At the r2SCAN+rVV10 level, TlMgInBr6 (space group P312) shows a mean electron effective mass of 1.10 electron masses.

According to DFT (r2SCAN), LaSc3 (space group P-6m2) has a states at the Fermi level per eV per atom of its element (La 5d) of 1.20, a states at the Fermi level per eV per atom of its element (La 4f) of 0.15 and a states at the Fermi level per eV per atom of its element (Sc 3d) of 0.81.